DFT results

a Ge-centred dangling bond with Si₂Ge back-bonds near the SiO2/Si0.75Ge0.25(001) interface with Si0.75Ge0.25 at its own relaxed lattice constant (1.4 Å into the Si0.75Ge0.25 from interface 1) was studied in HSE (remark: one site in one model), where its net spin moment, q = -1 equals 0.00 μB, its shortest interatomic distance from the Ge atom to a bonded neighbour, Si, charge state -1 equals 2.396 Å and its q_IAO(Ge), charge state -1 equals -0.24 e. a C dangling bond (backed by three Si) with added H near the interface of SiO2 on the polar faces of 4H-SiC (model 2) (1.0 Å into the 4H-SiC from interface 2, the C face, (000-1), of 4H-SiC against SiO2) was studied in HSE (remark: one site in one model), where its net spin moment, q = 0 equals 0.00 μB. Within HSE, a Si dangling bond (backed by three O) with added H near the interface of SiO2 on Si(001) (model 4) (3.3 Å into the amorphous SiO2 from interface 1) (remark: one site in one model) is found to have a net spin moment, q = 0 of 0.00 μB. an O vacancy near the interface of Hf0.5Zr0.5O2/SiO2 on Si(001) (1.7 Å into the amorphous SiO2 from interface 3, the second interface of SiO2 with Hf0.5Zr0.5O2, at a site bonded to 2 Si) was studied in HSE (remark: one site in one model), where its net spin moment, q = +1 equals 1 μB, its closest Si–Si distance across the vacancy at charge +1 equals 3.87 Å and its largest atomic Hirshfeld spin population, on Si, charge state +1 equals 0.62 μB. Within HSE, the Hf adatom defect in free-standing monolayer h-BN (remark: such sites, shapes and spins missed their lab check) is found to have a total magnetic moment (spin only) in charge state 0 of 2 μB, a separation between the Hf atom and its closest neighbour, N, for q = 0 of 2.55 Å, a Bader charge of the Hf atom in charge state 0 of 0.40 e, a total magnetic moment (spin only) in charge state -1 of 1 μB, a separation between the Hf atom and its closest neighbour, N, for q = -1 of 2.35 Å and a Bader charge of the Hf atom in charge state -1 of 0.27 e. Within HSE, S_Se defect in a free-standing InSe monolayer (remark: such sites, shapes and spins missed their lab check) is found to have a total magnetic moment (spin only) in charge state 0 of 0.0 μB, a separation between the S atom and its closest neighbour, In, for q = 0 of 2.54 Å and a Bader charge of the S atom in charge state 0 of -0.93 e. one P atom on free-standing pristine monolayer h-BN (where it lands) was studied in RPBE-D3(0) on r2SCAN+rVV10 geometries, where its total magnetic moment equals 3 μB. Ga on Se's site in free-standing monolayer 2H-MoSe2 was studied in HSE (remark: such sites, shapes and spins missed their lab check), where its total magnetic moment (spin only) in charge state +1 equals 0.0 μB, its separation between the Ga atom and its closest neighbour, Mo, for q = +1 equals 3.36 Å, its Bader charge of the Ga atom in charge state +1 equals 0.50 e, its total magnetic moment (spin only) in charge state 0 equals 3 μB, its separation between the Ga atom and its closest neighbour, Mo, for q = 0 equals 2.76 Å and its Bader charge of the Ga atom in charge state 0 equals 0.32 e. interstitial H near the Si0.5Ge0.5/Si(001) heterointerface, Si0.5Ge0.5 coherent with the Si substrate (4.2 Å into the Si0.5Ge0.5 from interface 1, bonded to 2 Si at charge +1, bonded to 1 Si at charge -1) was studied in HSE (remark: one site in one model), where its net spin moment, q = 0 equals 1 μB, its shortest interatomic distance from the H atom to a bonded neighbour, Si, charge state 0 equals 1.633 Å, its q_IAO(H), charge state 0 equals -0.11 e and its largest atomic Hirshfeld spin population, on Si, charge state 0 equals 0.19 μB. tantalum atom replacing zirconium in a free-standing 1T-ZrS2 monolayer was studied in HSE (remark: such sites, shapes and spins missed their lab check), where its total magnetic moment (spin only) in charge state +1 equals 0.0 μB, its separation between the Ta atom and its closest neighbour, S, for q = +1 equals 2.45 Å, its Bader charge of the Ta atom in charge state +1 equals 2.32 e, its total magnetic moment (spin only) in charge state 0 equals 1 μB, its separation between the Ta atom and its closest neighbour, S, for q = 0 equals 2.48 Å and its Bader charge of the Ta atom in charge state 0 equals 2.17 e. an O vacancy with added N near the interface of amorphous Al2O3 on amorphous InGaZnO4 (0.7 Å into the amorphous InGaZnO4 from interface 2) was studied in HSE (remark: one site in one model), where its net spin moment, q = 0 equals 1 μB, its shortest interatomic distance from the N atom to a bonded neighbour, Al, charge state 0 equals 1.827 Å, its q_IAO(N), charge state 0 equals -0.70 e and its largest atomic Hirshfeld spin population, on N, charge state 0 equals 0.75 μB. O-vacancy defect near the interface of an amorphous Al2O3 film on amorphous In3GaZn2O8 (5.2 Å into the amorphous Al2O3 from interface 2, at a site bonded to 3 Al) was studied in HSE (remark: one site in one model; the defect moves or rebonds away from this site), where its net spin moment, q = +2 equals 0.00 μB and its closest Al–Al distance across the vacancy at charge +2 equals 2.98 Å. Within HSE, Fe_Mo defect in a free-standing 2H-MoTe2 monolayer (remark: the spin is unsure; may be a broken-symmetry spin state; such sites, shapes and spins missed their lab check) is found to have a total magnetic moment (spin only) in charge state 0 of 2 μB and a total magnetic moment (spin only) in charge state -2 of 2 μB. oxygen-vacancy–sulfur complex near the interface of an amorphous HfO2 film on amorphous In2O3 (2.0 Å into the amorphous HfO2 from interface 1) was studied in HSE (remark: one site in one model), where its net spin moment, q = 0 equals 0.00 μB, its shortest interatomic distance from the S atom to a bonded neighbour, Hf, charge state 0 equals 2.477 Å and its q_IAO(S), charge state 0 equals -0.45 e. Ag on Sn's site in free-standing monolayer SnO was studied in HSE (remark: such sites, shapes and spins missed their lab check), where its total magnetic moment (spin only) in charge state -2 equals 1 μB, its separation between the Ag atom and its closest neighbour, Sn, for q = -2 equals 2.96 Å and its Bader charge of the Ag atom in charge state -2 equals 0.20 e. Within HSE, O-vacancy defect near the interface of an amorphous SiO2 film on amorphous InGaZnO4 (3.1 Å into the amorphous InGaZnO4 from interface 2, at a site bonded to 1 Ga + 1 In + 1 Zn) (remark: one site in one model) is found to have a net spin moment, q = 0 of 0.00 μB and a shortest Zn–In separation across the vacancy, charge state 0 of 2.62 Å.